We ran HSE06@PBE on PbHfS3 (space group Pnma, No. 62) and found that its calculated band gap E_g is 2.41 eV.